First-principles data

vdW-DF2 gives BaSr3O4 (Cmmm) (remark: doubtful) an average electron effective mass of 0.54 m_e.
DFT-LDA predicts that Sr2MgTe3 (P-3m1, No. 164) (P3m1 ordering, 17% unlike pairs) has a calculated Eg of 1.2 eV.
DFT (PBEsol) gives Cs2BaCdAs2 (I4mm, No. 107) (remark: doubtful: two programs disagree under PBEsol) a harmonic mean of the directional hole effective masses of 3.945 m_e.
TASK gives TaIr3Al2 (P4/mmm, No. 123) (10 GPa) a DOS near EF (about ±0.2 eV) of 0.231 states/eV per atom.
r2SCAN-L gives NiCr2TiO6 (R3, No. 146) a largest atomic spin magnetic moment of 2.785 μB.
DFT (PBEsol) predicts that Fe4CoNi15 (P4/mmm, No. 123) (-2% uniaxial strain parallel to [110]) has a unit-cell parameter a of 3.445 Å, a c-axis lattice parameter of 17.67 Å, a calculated density of 9.212 g cm⁻³, a ⟨dNN⟩ of 2.411 Å, a distance from nickel to the closest atom in its first coordination shell of 2.411 Å and a longest Ni–neighbour distance in the first coordination sphere of 2.471 Å.
DFT (PBEsol) gives CsCl-type IrAl (4 GPa) a DOS near EF (about ±0.2 eV) of 0.293 states/eV per atom and an average vF of 4.320 10⁵ m/s.
DFT (PBEsol) predicts that FePtNi3 (Cmcm) has a calculated density of 12.23 g cm⁻³, a ⟨dNN⟩ of 2.485 Å, a unit-cell parameter a of 3.587 Å, a lattice constant b of 17.89 Å, a c-axis lattice parameter of 3.614 Å and an average Pt-site bond length (12 nearest neighbors) of 2.588 Å.
DFT (r2SCAN) predicts that MnPt3Ni4 (P4/mmm, No. 123) (remark: not the ground state; doubtful) has a lowest zone-center optical phonon frequency (negative if imaginary) of 59.51 cm-1.
DFT (r2SCAN) gives Mg2Cd5Te7 (R3m, No. 160) a calculated direct band gap of 1.494 eV.
DFT (r2SCAN) predicts that ZrTa3Pt2Ge4 (Cm) (-0.5% uniaxial strain along [001]) has a longest Ge–neighbour distance in the first coordination sphere of 2.931 Å and an average Poisson strain of 0.180 %.
HSEsol predicts that BaAg2 (Cmmm) has a DOS near EF (about ±0.4 eV) of 0.358 states/eV per atom.